Relaxed structures from a DFT study of these cases:
- a Si vacancy with added 2 H near the interface of HfO2 on Si(001)
- a Si vacancy near the interface of HfO2 on Si(001)

They can include metastable forms and reference structures, such as a clean host or a free molecule. Learned potentials proposed many of the starting structures, and made any amorphous part.

A periodic cell (H6Hf39O90Si103, charge -1, net moment 1 μB), relaxed in r2SCAN:
238
Lattice="10.8885 0 0 0 10.8885 0 -0.3885 -0.5417 31.6355" pbc="T T T"
O 1.343 9.336 0.151
O 1.2 4.133 0.266
Si 7.647 8.371 0.369
Si 0.171 10.465 0.392
Si 5.375 10.708 0.424
Si 2.415 3.058 0.528
Si 10.878 5.175 0.646
Si 7.461 3.167 0.724
Si 5.84 4.96 0.714
Si 2.408 8.207 0.676
Si 1.248 1.297 1.669
Si 9.338 9.459 1.683
Si 6.557 1.324 1.835
Si 9.317 4.009 1.921
Si 3.987 4.088 1.914
Si 6.71 6.78 1.886
Si 3.944 9.488 1.869
Si 1.156 6.731 1.956
Si 8.029 -0.037 3.102
Si 10.74 2.585 3.139
Si 2.564 -0.002 3.168
Si 5.296 8.108 3.22
Si 10.642 8.134 3.189
Si 5.233 2.642 3.268
Si 2.6 5.425 3.261
Si 8.064 5.455 3.288
Si 9.37 1.282 4.535
Si 1.208 3.998 4.524
Si 1.17 9.502 4.511
Si 6.682 9.498 4.52
Si 3.894 1.3 4.615
Si 6.639 4.043 4.563
Si 3.926 6.785 4.615
Si 9.401 6.786 4.646
Si 5.306 -0.059 5.911
Si 10.714 -0.06 5.917
Si 2.547 2.677 5.943
Si 8.015 2.667 5.897
Si 5.282 5.392 5.944
Si 10.774 5.381 5.924
Si 2.531 8.147 5.914
Si 8.005 8.149 5.938
Si 1.185 1.308 7.272
Si 6.657 1.309 7.287
Si 3.916 4.036 7.314
Si 9.379 4.03 7.255
Si 1.22 6.751 7.31
Si 6.649 6.77 7.275
Si 3.922 9.484 7.262
Si 9.368 9.482 7.314
Si 2.56 -0.047 8.615
Si 10.737 2.682 8.62
Si 8.027 5.407 8.606
Si 5.265 8.107 8.62
Si 8.008 -0.048 8.676
Si 5.289 2.663 8.658
Si 2.574 5.399 8.698
Si 10.727 8.107 8.667
Si 3.893 1.296 10.003
Si 9.41 1.329 9.993
Si 1.188 4.013 10.033
Si 6.677 4.061 9.972
Si 9.369 6.728 10.025
Si 3.956 6.765 10.042
Si 6.608 9.45 9.999
Si 1.231 9.477 9.999
Si 8.073 2.733 11.308
Si 5.225 -0.092 11.351
Si -0.108 -0.026 11.352
Si 2.545 2.64 11.401
Si 5.319 5.369 11.383
Si 10.737 5.384 11.414
Si 2.585 8.134 11.387
Si 7.949 8.058 11.356
Si 6.648 1.352 12.504
Si 9.358 9.467 12.579
Si 3.901 4.04 12.678
Si 1.259 6.744 12.738
Si 1.218 1.292 12.827
Si 9.375 4.041 12.809
Si 6.629 6.707 12.815
Si 3.877 9.49 12.825
H 5.826 2.185 13.415
Si 7.982 0.007 13.806
Si 10.694 8.132 13.954
Si 2.66 5.372 14.121
Si 5.223 8.067 14.147
Si -0.112 2.71 14.184
Si 8.015 5.373 14.225
Si 2.583 -0.005 14.274
H 5.569 3.605 14.764
Si 6.655 9.595 15.17
Si 9.217 1.31 15.286
Si 9.48 6.771 15.406
Si 1.113 9.418 15.406
Si 4.001 1.339 15.561
Si 1.341 4.053 15.553
Si 6.622 4.115 15.693
Si 3.92 6.713 15.651
Si 8.111 8.346 16.429
Si 10.324 10.603 16.544
Si 1.972 7.622 16.645
Si 0.345 5.853 16.707
Si 5.489 -0.003 16.752
Si 7.631 2.261 16.766
Si 2.97 2.909 16.917
Si 5.155 5.234 17.162
O 9.176 9.493 17.203
O 6.629 1.072 17.363
O 7 7.645 17.352
O 4.073 4.014 17.624
H 8.37 2.823 17.928
O 10.586 0.447 18.006
O 5.036 9.862 18.003
H 2.16 8.045 18.053
O -0.033 5.432 18.227
O 2.394 2.421 18.398
O 5.709 5.815 18.597
Hf 5.97 8.032 19.032
Hf 9.215 10.256 19.292
Hf 0.983 1.421 19.446
O 7.71 9.009 19.418
O 1.663 10.322 19.536
O 3.893 7.915 19.595
Hf 3.667 10.02 19.688
O 10.555 2.858 19.785
O 8.07 0.919 19.889
O 4.303 1.085 19.948
O 8.558 6.18 19.852
O 5.944 3.044 20.03
Hf 10.094 4.882 19.961
Hf 3.899 3.196 20.134
O 10.11 8.771 20.287
Hf 6.806 4.995 20.448
O 2.46 4.592 20.487
O 8.479 3.8 20.641
O 5.469 9.764 20.641
O 10.472 0.4 20.78
Hf 6.224 0.944 20.763
O 6.507 7.18 20.781
O 2.048 1.982 21.079
O 4.795 5.095 21.057
Hf 3.321 6.641 21.132
Hf 8.381 7.881 21.175
Hf 9.195 2.036 21.368
O 0.326 5.291 21.543
Hf 0.844 9.603 21.465
O 1.497 7.666 21.578
O 2.929 10.097 21.632
O 7.618 9.909 21.894
O 7.298 1.975 22.178
O 4.008 2.916 22.213
Hf 1.656 3.823 22.276
O 4.392 7.694 22.341
O 9.12 6.361 22.419
O 6.881 4.957 22.498
O 5.239 0.513 22.647
O -0.239 2.844 22.562
Hf 3.196 0.904 22.717
Hf 5.693 9.125 22.733
O 10.154 8.745 22.834
O 3.015 5.459 22.935
Hf 0.144 6.781 22.992
Hf 4.989 4.542 23.203
O 1.039 -0.248 23.275
O 7.406 7.983 23.267
O 9.198 0.795 23.406
O 2.029 2.269 23.685
Hf 8.609 9.776 23.716
Hf 7.816 6.027 24.013
Hf 0.196 1.496 24.081
Hf 6.776 1.508 24.082
O 0.849 5.06 24.061
O 1.621 7.749 24.344
O 5.953 3.257 24.395
O 6.657 10.377 24.431
O 3.294 -0.228 24.481
O 5.707 6.006 24.513
O 9.922 6.674 24.84
O 4.957 8.604 24.752
Hf 2.604 6.014 24.943
O 3.644 4.259 25.086
O 8.534 4.433 25.213
Hf 1.652 9.604 25.245
O 0.236 2.877 25.538
O 5.127 1.351 25.601
O 8.847 9.631 25.709
O 0.719 0.42 25.798
O 7.981 1.53 25.77
Hf 10.504 4.821 25.762
O 7.639 7.048 25.853
Hf 4.78 10.29 25.879
Hf 5.662 7.27 26.09
Hf 4.377 3.014 26.391
O 1.4 5.672 26.546
O 3.649 6.845 26.491
Hf 9.398 7.786 26.567
O 0.337 8.729 26.726
Hf 7.792 3.301 26.847
O 3.049 9.504 26.776
O 5.934 4.201 26.891
O 6.224 9.215 27.05
Hf 8 -0.118 27.31
O 2.503 2.708 27.337
Hf 0.473 1.841 27.355
O 9.768 3.395 27.359
O 9.887 6.008 27.513
O 4.491 0.337 27.94
O 9.814 0.51 27.865
O 7.096 1.718 28.028
Hf 2.323 6.675 28.114
O 6.103 6.746 28.112
O 8.888 8.91 28.218
O 1.431 0.233 28.548
O 7.821 4.342 28.742
O 3.668 5.301 28.683
Hf -0.074 9.732 28.676
O 4.727 2.965 28.762
Hf 3.119 9.939 28.788
Hf 5.851 4.902 28.876
Hf 10.085 4.638 29.018
O 1.639 8.47 28.99
O 0.527 2.986 29.091
O 6.933 -0.429 29.191
Hf 2.504 3.627 29.151
O 1.194 5.376 29.185
Hf 6.366 8.492 29.172
Hf 5.627 1.179 29.278
O 4.384 8.467 29.253
O 7.493 7.353 30.477
O 10.217 10.232 30.514
O 4.442 -0.016 30.659
O 2.782 2.421 30.727
O 5.366 4.862 30.796
H 7.286 2.289 30.88
O 9.772 5.111 30.919
H 2.67 6.989 31.154
O 6.1 9.014 31.574

A periodic cell (H6Hf39O90Si103, charge +2), relaxed in r2SCAN:
238
Lattice="10.8885 0 0 0 10.8885 0 -0.3885 -0.5417 31.6355" pbc="T T T"
O 1.349 9.352 0.175
O 1.194 4.144 0.306
Si 7.655 8.394 0.384
Si 0.172 10.474 0.39
Si 5.387 10.731 0.432
Si 2.413 3.073 0.534
Si 10.869 5.19 0.646
Si 7.465 3.175 0.734
Si 5.846 4.968 0.715
Si 2.414 8.216 0.675
Si 1.242 1.312 1.675
Si 9.345 9.476 1.703
Si 6.554 1.346 1.86
Si 9.31 4.025 1.929
Si 3.992 4.102 1.931
Si 6.705 6.796 1.889
Si 3.947 9.504 1.868
Si 1.153 6.749 1.96
Si 8.029 -0.018 3.107
Si 10.736 2.601 3.136
Si 2.565 0.014 3.16
Si 5.292 8.124 3.216
Si 10.644 8.151 3.197
Si 5.228 2.659 3.287
Si 2.594 5.439 3.258
Si 8.057 5.472 3.288
Si 9.365 1.304 4.535
Si 1.199 4.013 4.518
Si 1.171 9.523 4.513
Si 6.675 9.517 4.516
Si 3.876 1.311 4.624
Si 6.641 4.071 4.577
Si 3.922 6.803 4.608
Si 9.39 6.805 4.647
Si 5.3 -0.043 5.904
Si 10.705 -0.038 5.91
Si 2.53 2.697 5.94
Si 8.014 2.684 5.897
Si 5.27 5.418 5.941
Si 10.768 5.396 5.913
Si 2.528 8.163 5.906
Si 7.993 8.173 5.931
Si 1.162 1.326 7.273
Si 6.644 1.33 7.269
Si 3.907 4.052 7.293
Si 9.379 4.056 7.254
Si 1.207 6.773 7.292
Si 6.643 6.8 7.271
Si 3.912 9.498 7.255
Si 9.359 9.503 7.302
Si 2.54 -0.035 8.594
Si 5.278 2.684 8.631
Si 10.718 2.7 8.636
Si 8.026 5.438 8.587
Si 5.258 8.135 8.623
Si 7.986 -0.022 8.656
Si 2.566 5.409 8.667
Si 10.714 8.127 8.65
Si 6.66 4.088 9.926
Si 3.88 1.32 9.96
Si 9.365 1.334 9.997
Si 1.18 4.057 10.02
Si 3.92 6.784 10.012
Si 9.356 6.758 10.01
Si 1.208 9.499 9.977
Si 6.619 9.483 9.998
Si 5.16 -0.069 11.343
Si -0.138 -0.009 11.337
Si 8.037 2.811 11.317
Si 5.36 5.421 11.345
Si 2.533 2.623 11.381
Si 10.721 5.406 11.395
Si 2.557 8.142 11.355
Si 7.945 8.092 11.355
Si 6.714 1.273 12.395
Si 3.818 4.174 12.533
Si 9.364 9.477 12.582
Si 1.243 6.756 12.707
Si 1.176 1.307 12.808
Si 9.376 4.075 12.809
Si 6.637 6.744 12.816
Si 3.859 9.462 12.797
Si 7.977 0.04 13.837
Si 10.691 8.131 13.971
Si 2.664 5.4 14.129
Si 5.213 8.081 14.137
Si 2.499 -0.077 14.199
Si -0.133 2.725 14.171
Si 8.025 5.407 14.216
H 4.799 1.792 14.533
H 5.647 3.624 14.636
Si 6.666 9.58 15.159
Si 9.221 1.339 15.309
Si 9.479 6.779 15.43
Si 1.087 9.404 15.44
Si 1.307 4.081 15.513
Si 3.904 1.202 15.586
Si 6.628 4.141 15.649
Si 3.925 6.742 15.646
Si 8.098 8.34 16.456
Si 10.304 -0.282 16.566
Si 0.343 5.859 16.729
Si 1.979 7.621 16.668
Si 5.523 -0.051 16.769
Si 7.623 2.3 16.764
Si 2.926 2.959 16.868
Si 5.148 5.246 17.136
O 9.158 9.493 17.191
O 6.58 1.119 17.287
O 6.952 7.642 17.324
O 4.046 4.023 17.494
H 8.318 2.864 17.947
O 10.582 0.43 18.013
O 5.004 9.857 17.974
H 2.192 8.041 18.07
O 2.345 2.289 18.229
O -0.01 5.395 18.224
O 5.69 5.784 18.573
Hf 5.97 7.995 19.075
Hf 9.232 10.232 19.32
O 7.727 8.973 19.398
Hf 1.008 1.404 19.469
O 1.671 10.293 19.531
O 3.899 7.884 19.587
Hf 3.669 9.994 19.726
O 10.579 2.838 19.776
O 8.573 6.142 19.835
O 8.085 0.901 19.868
O 4.353 1.05 19.927
O 5.993 3.022 20.023
Hf 10.111 4.855 19.984
Hf 3.976 3.158 20.268
O 10.125 8.738 20.294
O 2.502 4.543 20.488
Hf 6.841 4.948 20.482
O 5.495 9.701 20.621
O 8.517 3.773 20.682
O 10.491 0.377 20.778
Hf 6.26 0.857 20.785
O 6.528 7.127 20.777
O 2.107 1.967 21.066
O 4.829 5.048 21.091
Hf 3.334 6.604 21.151
Hf 8.401 7.852 21.18
Hf 9.212 2 21.394
O 0.361 5.279 21.54
Hf 0.856 9.573 21.482
O 1.525 7.643 21.583
O 2.947 10.066 21.639
O 7.635 9.904 21.874
O 7.304 1.929 22.184
O 4.083 2.851 22.273
Hf 1.659 3.808 22.291
O 4.415 7.664 22.338
O 9.145 6.341 22.406
O 6.917 4.926 22.518
O 5.246 0.436 22.65
O -0.218 2.822 22.557
Hf 3.202 0.85 22.768
O 10.181 8.733 22.836
Hf 5.708 9.093 22.762
O 3.038 5.423 22.941
Hf 0.165 6.765 23.004
O 1.075 -0.252 23.268
Hf 5.029 4.524 23.254
O 7.436 7.971 23.251
O 9.231 0.774 23.388
O 2.042 2.256 23.682
Hf 8.629 9.762 23.722
Hf 7.849 6.015 24.024
Hf 0.213 1.476 24.096
Hf 6.786 1.489 24.099
O 0.864 5.038 24.058
O 6.019 3.258 24.441
O 1.636 7.727 24.35
O 6.692 10.354 24.442
O 3.301 -0.264 24.504
O 5.735 6.002 24.515
O 9.936 6.66 24.837
O 4.978 8.591 24.755
Hf 2.621 5.99 24.952
O 3.676 4.238 25.095
O 8.555 4.424 25.209
Hf 1.661 9.572 25.275
O 0.258 2.858 25.547
O 5.122 1.335 25.573
O 8.893 9.619 25.705
O 0.73 0.395 25.803
O 8.011 1.516 25.758
Hf 10.52 4.799 25.766
O 7.655 7.044 25.851
Hf 4.798 10.274 25.895
Hf 5.677 7.255 26.103
Hf 4.39 2.991 26.412
O 1.413 5.648 26.545
O 3.661 6.83 26.493
Hf 9.413 7.769 26.575
Hf 7.795 3.298 26.833
O 0.364 8.696 26.755
O 3.069 9.475 26.792
O 5.935 4.203 26.903
O 6.245 9.205 27.049
Hf 8.023 -0.123 27.3
O 2.513 2.699 27.345
Hf 0.486 1.827 27.367
O 9.772 3.377 27.359
O 9.899 5.988 27.51
O 4.499 0.336 27.932
O 9.83 0.493 27.872
O 7.094 1.711 27.998
Hf 2.315 6.663 28.111
O 6.119 6.743 28.119
O 8.896 8.895 28.219
O 1.442 0.219 28.56
O 7.827 4.331 28.742
O 3.671 5.304 28.692
Hf -0.06 9.718 28.684
O 4.734 2.963 28.771
Hf 3.134 9.926 28.793
Hf 5.859 4.898 28.876
Hf 10.081 4.62 29.015
O 1.664 8.46 29.015
O 0.534 2.977 29.1
O 6.957 -0.424 29.189
Hf 2.51 3.629 29.151
O 1.193 5.368 29.189
Hf 6.408 8.495 29.162
Hf 5.642 1.174 29.265
O 4.437 8.503 29.292
O 7.51 7.369 30.502
O 10.209 10.228 30.521
O 4.467 0.019 30.68
O 2.786 2.442 30.748
O 5.365 4.865 30.805
H 7.303 2.284 30.901
O 9.764 5.111 30.922
H 2.675 6.99 31.161
O 6.128 9.049 31.623

A periodic cell (H6Hf39O90Si103, charge +1, net moment 1 μB), relaxed in r2SCAN:
238
Lattice="10.8885 0 0 0 10.8885 0 -0.3885 -0.5417 31.6355" pbc="T T T"
O 1.334 9.346 0.159
O 1.194 4.14 0.276
Si 7.644 8.378 0.376
Si 0.163 10.475 0.394
Si 5.367 10.71 0.421
Si 2.41 3.067 0.529
Si 10.872 5.184 0.644
Si 7.453 3.175 0.723
Si 5.834 4.967 0.714
Si 2.399 8.213 0.672
Si 1.24 1.308 1.666
Si 9.331 9.471 1.685
Si 6.543 1.334 1.831
Si 9.307 4.019 1.916
Si 3.981 4.098 1.916
Si 6.7 6.789 1.885
Si 3.934 9.495 1.865
Si 1.147 6.742 1.955
Si 8.018 -0.023 3.095
Si 10.73 2.596 3.131
Si 2.555 0.009 3.159
Si 5.286 8.119 3.213
Si 10.634 8.146 3.185
Si 5.223 2.652 3.268
Si 2.591 5.436 3.255
Si 8.055 5.465 3.283
Si 9.357 1.298 4.524
Si 1.196 4.01 4.511
Si 1.159 9.516 4.503
Si 6.669 9.513 4.509
Si 3.877 1.31 4.609
Si 6.632 4.058 4.559
Si 3.915 6.798 4.605
Si 9.388 6.8 4.638
Si 5.294 -0.046 5.899
Si 10.697 -0.045 5.904
Si 2.528 2.69 5.933
Si 8.008 2.682 5.889
Si 5.27 5.41 5.933
Si 10.765 5.394 5.909
Si 2.52 8.16 5.901
Si 7.992 8.168 5.924
Si 9.374 4.051 7.243
Si 3.906 9.496 7.247
Si 1.161 1.321 7.262
Si 6.642 1.325 7.267
Si 3.903 4.048 7.291
Si 1.204 6.769 7.291
Si 6.64 6.793 7.261
Si 9.353 9.499 7.301
Si 2.536 -0.039 8.592
Si 5.276 2.681 8.635
Si 10.715 2.695 8.621
Si 8.026 5.436 8.583
Si 5.256 8.131 8.61
Si 7.986 -0.027 8.659
Si 2.561 5.409 8.67
Si 10.712 8.124 8.651
Si 6.667 4.088 9.927
Si 3.873 1.31 9.962
Si 9.369 1.342 9.991
Si 1.173 4.044 10.013
Si 3.929 6.784 10.007
Si 9.356 6.755 10.012
Si 1.205 9.495 9.981
Si 6.604 9.478 9.992
Si 5.176 -0.066 11.342
Si 10.748 -0.008 11.337
Si 8.036 2.791 11.313
Si 5.351 5.419 11.34
Si 2.529 2.631 11.373
Si 10.721 5.399 11.397
Si 2.562 8.14 11.357
Si 7.941 8.093 11.354
Si 6.636 1.353 12.447
Si 3.878 4.109 12.557
Si 9.344 9.494 12.585
Si 1.255 6.744 12.71
Si 1.181 1.31 12.805
Si 9.369 4.067 12.804
Si 6.634 6.738 12.811
Si 3.865 9.47 12.794
Si 7.946 0.068 13.829
Si 10.689 8.134 13.961
Si 2.688 5.372 14.121
Si 5.215 8.081 14.137
Si 2.502 -0.073 14.201
Si -0.132 2.723 14.173
Si 8.023 5.402 14.215
H 4.804 1.8 14.588
H 5.643 3.614 14.685
Si 6.667 9.586 15.16
Si 9.217 1.334 15.307
Si 9.479 6.779 15.422
Si 1.088 9.403 15.435
Si 1.314 4.08 15.517
Si 3.897 1.195 15.616
Si 3.927 6.732 15.642
Si 6.64 4.142 15.671
Si 8.102 8.342 16.45
Si 10.306 -0.282 16.563
Si 0.343 5.86 16.723
Si 1.982 7.618 16.66
Si 5.528 -0.056 16.78
Si 7.633 2.295 16.775
Si 2.93 2.966 16.887
Si 5.156 5.251 17.144
O 9.161 9.494 17.198
O 6.587 1.114 17.303
O 6.966 7.644 17.334
O 4.055 4.027 17.521
O 10.587 0.43 18.015
H 8.328 2.849 17.963
O 5.019 9.85 17.994
H 2.196 8.039 18.061
O -0.014 5.401 18.224
O 2.358 2.316 18.267
O 5.696 5.793 18.585
Hf 5.974 7.998 19.069
Hf 9.231 10.235 19.318
O 7.725 8.979 19.409
Hf 1.005 1.406 19.469
O 1.673 10.298 19.538
O 3.902 7.889 19.596
Hf 3.672 9.995 19.73
O 10.576 2.841 19.781
O 8.573 6.149 19.844
O 8.083 0.903 19.877
O 4.347 1.055 19.933
O 5.986 3.025 20.033
Hf 10.111 4.86 19.981
Hf 3.963 3.163 20.251
O 10.124 8.745 20.299
O 2.496 4.553 20.491
Hf 6.837 4.957 20.481
O 5.493 9.712 20.636
O 8.513 3.778 20.678
O 10.489 0.382 20.782
Hf 6.256 0.872 20.789
O 6.527 7.135 20.783
O 2.098 1.97 21.071
O 4.824 5.057 21.089
Hf 3.336 6.612 21.154
Hf 8.398 7.859 21.185
Hf 9.211 2.007 21.394
O 0.356 5.283 21.543
Hf 0.856 9.58 21.485
O 1.523 7.649 21.586
O 2.948 10.069 21.645
O 7.636 9.907 21.883
O 7.307 1.936 22.19
O 4.067 2.866 22.265
Hf 1.661 3.813 22.293
O 4.415 7.669 22.346
O 9.144 6.348 22.415
O 6.913 4.933 22.519
O -0.22 2.829 22.56
O 5.245 0.454 22.656
Hf 3.2 0.861 22.767
O 10.183 8.739 22.843
Hf 5.708 9.103 22.766
O 3.034 5.431 22.944
Hf 0.165 6.77 23.007
Hf 5.023 4.532 23.25
O 1.075 -0.241 23.268
O 7.434 7.975 23.257
O 9.23 0.779 23.396
O 2.042 2.264 23.687
Hf 8.628 9.767 23.727
Hf 7.848 6.018 24.029
Hf 0.212 1.485 24.099
Hf 6.787 1.492 24.105
O 0.864 5.045 24.064
O 5.999 3.255 24.431
O 1.637 7.736 24.352
O 6.691 10.359 24.44
O 3.301 -0.25 24.507
O 5.737 6.005 24.519
O 9.938 6.665 24.842
O 4.976 8.599 24.761
Hf 2.62 6 24.959
O 3.674 4.249 25.099
O 8.555 4.427 25.218
Hf 1.66 9.579 25.281
O 0.259 2.867 25.549
O 5.13 1.337 25.592
O 8.884 9.624 25.712
O 0.728 0.404 25.803
O 8.008 1.52 25.766
Hf 10.523 4.809 25.774
O 7.658 7.051 25.853
Hf 4.789 10.278 25.907
Hf 5.681 7.262 26.106
Hf 4.394 2.999 26.414
O 3.666 6.841 26.494
O 1.416 5.664 26.554
Hf 9.415 7.776 26.581
O 0.36 8.708 26.748
Hf 7.804 3.297 26.848
O 3.061 9.49 26.797
O 5.946 4.201 26.902
O 6.24 9.207 27.056
Hf 8.02 -0.126 27.313
O 2.517 2.702 27.346
Hf 0.488 1.833 27.369
O 9.78 3.386 27.363
O 9.9 5.996 27.515
O 4.501 0.332 27.944
O 9.828 0.503 27.873
O 7.098 1.708 28.013
Hf 2.337 6.677 28.125
O 6.126 6.741 28.117
O 8.901 8.904 28.222
O 1.442 0.227 28.559
O 7.833 4.33 28.747
O 3.682 5.301 28.684
Hf -0.061 9.727 28.693
O 4.741 2.961 28.768
Hf 3.132 9.937 28.817
Hf 5.866 4.899 28.882
Hf 10.095 4.63 29.023
O 1.653 8.471 29.015
O 0.54 2.984 29.098
O 6.946 -0.432 29.197
Hf 2.516 3.631 29.155
O 1.206 5.377 29.19
Hf 6.38 8.489 29.177
Hf 5.643 1.174 29.278
O 4.398 8.458 29.255
O 7.498 7.355 30.489
O 10.208 10.244 30.52
O 4.433 -0.024 30.653
O 2.788 2.429 30.737
O 5.361 4.868 30.8
H 7.282 2.294 30.882
O 9.769 5.12 30.919
H 2.664 6.992 31.156
O 6.099 9.021 31.586

A periodic cell (H6Hf39O90Si103, charge +1, net moment 1 μB), relaxed in r2SCAN:
238
Lattice="10.8885 0 0 0 10.8885 0 -0.3885 -0.5417 31.6355" pbc="T T T"
O 1.353 9.343 0.171
O 1.198 4.137 0.298
Si 7.658 8.389 0.38
Si 0.178 10.467 0.391
Si 5.391 10.726 0.435
Si 2.416 3.067 0.536
Si 10.875 5.184 0.648
Si 7.471 3.171 0.734
Si 5.851 4.964 0.715
Si 2.42 8.211 0.677
Si 1.249 1.303 1.681
Si 9.348 9.471 1.704
Si 6.562 1.339 1.858
Si 9.318 4.018 1.933
Si 3.998 4.096 1.927
Si 6.714 6.79 1.892
Si 3.953 9.498 1.872
Si 1.162 6.741 1.963
Si 8.034 -0.023 3.11
Si 10.744 2.594 3.142
Si 2.57 0.004 3.167
Si 5.301 8.118 3.22
Si 10.651 8.144 3.196
Si 5.234 2.652 3.285
Si 2.604 5.43 3.26
Si 8.066 5.467 3.293
Si 9.369 1.299 4.54
Si 1.209 4.007 4.525
Si 1.175 9.516 4.519
Si 6.68 9.514 4.522
Si 3.885 1.31 4.624
Si 6.643 4.062 4.575
Si 3.931 6.795 4.613
Si 9.397 6.802 4.652
Si 5.302 -0.049 5.91
Si 10.709 -0.046 5.915
Si 8.021 2.682 5.902
Si 5.284 5.412 5.948
Si 10.78 5.392 5.915
Si 2.533 8.152 5.907
Si 8.003 8.169 5.936
Si 2.538 2.686 5.95
Si 1.161 1.324 7.278
Si 6.648 1.328 7.276
Si 3.912 4.051 7.303
Si 9.388 4.053 7.253
Si 1.213 6.769 7.3
Si 6.647 6.803 7.277
Si 3.917 9.489 7.257
Si 9.36 9.503 7.313
Si 2.534 -0.055 8.59
Si 5.286 2.682 8.643
Si 10.721 2.696 8.644
Si 8.047 5.445 8.583
Si 5.264 8.134 8.634
Si 7.994 -0.026 8.668
Si 2.569 5.411 8.678
Si 10.721 8.123 8.656
Si 3.865 1.297 9.947
Si 6.69 4.103 9.918
Si 9.356 1.352 10.01
Si 1.191 4.042 10.028
Si 3.939 6.777 10.022
Si 9.367 6.763 10.025
Si 1.203 9.491 9.996
Si 6.603 9.499 10.014
Si 10.744 -0.003 11.343
Si 7.998 2.767 11.328
Si 5.34 5.388 11.335
Si 5.203 -0.019 11.354
Si 2.568 2.643 11.368
Si 10.733 5.396 11.403
Si 2.572 8.136 11.364
Si 7.945 8.102 11.359
Si 6.345 1.65 12.548
Si 4.166 3.825 12.619
Si 9.284 9.561 12.601
Si 1.301 6.704 12.72
Si 1.196 1.323 12.791
Si 9.36 4.059 12.793
Si 6.627 6.729 12.793
Si 3.876 9.491 12.781
Si 7.805 0.206 13.784
Si 10.687 8.145 13.935
Si 2.813 5.243 14.069
Si 5.22 8.084 14.123
Si 2.51 -0.064 14.197
Si -0.13 2.721 14.168
Si 8.02 5.399 14.207
H 4.817 1.799 14.694
H 5.657 3.59 14.799
Si 6.661 9.614 15.138
Si 9.194 1.333 15.284
Si 9.481 6.787 15.398
Si 1.092 9.402 15.416
Si 1.345 4.075 15.497
Si 3.942 6.696 15.605
Si 3.877 1.179 15.674
Si 6.68 4.152 15.727
Si 8.104 8.355 16.422
Si 10.303 -0.282 16.538
Si 1.998 7.603 16.615
Si 0.351 5.859 16.69
Si 5.531 -0.065 16.794
Si 7.659 2.286 16.808
Si 2.934 2.978 16.916
Si 5.173 5.263 17.153
O 9.16 9.497 17.188
O 6.592 1.108 17.313
O 6.964 7.672 17.314
O 4.072 4.037 17.542
O 10.589 0.438 17.991
H 8.368 2.796 18.006
H 2.241 8.018 18.015
O 5.036 9.838 18.016
O -0.015 5.391 18.191
O 2.382 2.361 18.325
O 5.707 5.816 18.596
Hf 5.977 8.002 19.059
Hf 9.233 10.235 19.298
O 7.726 8.982 19.409
Hf 1 1.401 19.461
O 1.67 10.297 19.53
O 3.899 7.887 19.597
Hf 3.668 9.987 19.729
O 10.573 2.838 19.777
O 8.575 6.156 19.838
O 8.08 0.894 19.876
O 4.338 1.05 19.938
O 5.975 3.026 20.026
Hf 10.11 4.861 19.952
Hf 3.948 3.161 20.219
O 10.125 8.747 20.284
O 2.486 4.553 20.488
Hf 6.831 4.964 20.472
O 5.485 9.713 20.644
O 8.508 3.781 20.656
O 10.486 0.381 20.773
Hf 6.249 0.875 20.782
O 6.528 7.146 20.788
O 2.084 1.961 21.073
O 4.816 5.058 21.078
Hf 3.329 6.608 21.144
Hf 8.4 7.862 21.179
Hf 9.205 2.012 21.378
O 0.34 5.275 21.53
Hf 0.847 9.576 21.477
O 1.512 7.644 21.581
O 2.935 10.07 21.644
O 7.624 9.904 21.889
O 7.303 1.943 22.179
O 4.054 2.867 22.249
Hf 1.652 3.806 22.281
O 4.404 7.663 22.343
O 9.131 6.342 22.413
O 6.903 4.93 22.511
O -0.228 2.822 22.558
O 5.245 0.461 22.655
Hf 3.201 0.867 22.752
O 10.163 8.728 22.825
Hf 5.703 9.092 22.754
O 3.026 5.425 22.937
Hf 0.152 6.76 22.994
Hf 5.013 4.523 23.234
O 1.053 -0.263 23.277
O 7.426 7.971 23.264
O 9.215 0.777 23.396
O 2.034 2.254 23.682
Hf 8.62 9.762 23.722
Hf 7.835 6.013 24.021
Hf 0.203 1.476 24.091
Hf 6.784 1.49 24.09
O 0.853 5.038 24.054
O 1.626 7.728 24.347
O 5.998 3.252 24.422
O 6.678 10.358 24.446
O 3.295 -0.255 24.497
O 5.722 5.998 24.514
O 9.929 6.66 24.838
O 4.968 8.589 24.756
Hf 2.611 5.991 24.945
O 3.663 4.238 25.09
O 8.545 4.421 25.21
Hf 1.656 9.577 25.261
O 0.247 2.858 25.543
O 5.123 1.338 25.582
O 8.878 9.617 25.708
O 0.726 0.398 25.803
O 8 1.516 25.763
Hf 10.511 4.8 25.763
O 7.646 7.036 25.857
Hf 4.794 10.276 25.886
Hf 5.668 7.254 26.099
Hf 4.381 2.993 26.405
O 1.405 5.646 26.542
O 3.653 6.827 26.491
Hf 9.405 7.768 26.572
O 0.354 8.7 26.746
Hf 7.791 3.294 26.837
O 3.063 9.476 26.784
O 5.931 4.197 26.898
O 6.236 9.203 27.051
Hf 8.013 -0.124 27.302
O 2.506 2.697 27.343
Hf 0.479 1.826 27.363
O 9.768 3.378 27.359
O 9.894 5.988 27.511
O 4.495 0.332 27.933
O 9.823 0.492 27.871
O 7.095 1.711 28.01
Hf 2.309 6.659 28.108
O 6.107 6.74 28.119
O 8.892 8.894 28.219
O 1.437 0.217 28.557
O 7.822 4.333 28.742
O 3.665 5.299 28.69
Hf -0.066 9.716 28.678
O 4.728 2.96 28.769
Hf 3.127 9.923 28.783
Hf 5.852 4.895 28.875
Hf 10.077 4.62 29.016
O 1.655 8.455 29.005
O 0.528 2.973 29.099
O 6.949 -0.428 29.188
Hf 2.504 3.624 29.151
O 1.189 5.364 29.187
Hf 6.397 8.492 29.165
Hf 5.635 1.171 29.268
O 4.424 8.498 29.291
O 7.509 7.365 30.496
O 10.215 10.222 30.52
O 4.47 0.016 30.683
O 2.785 2.434 30.744
O 5.37 4.864 30.803
H 7.307 2.284 30.898
O 9.768 5.106 30.924
H 2.679 6.988 31.159
O 6.127 9.04 31.614
